| Crystal | Symmetry | System | Method | Remark | E_FS(H2 dissociation, adjacent fragments, r²SCAN) [eV] |
|---|---|---|---|---|---|
| NiB | Cmcm | (111) surface | r2SCAN | on (111), nearest to B | -0.79 |
| rhodium indium carbide Rh3InC | Pm-3m | (100) face | r2SCAN | on the RhIn side of (100), nearest to Rh | -0.49 |